{"formula": "PbTa2SiGe4", "sg": "P-42m, no. 111", "case": "+2% equibiaxial strain in (001)", "xc": "GGA-PBE", "volume [Å3/atom]": 27.1}
{"formula": "SnC", "sg": "P6_3mc, no. 186", "xc": "r2SCAN meta-GGA", "volume [Å3/atom]": 16.1}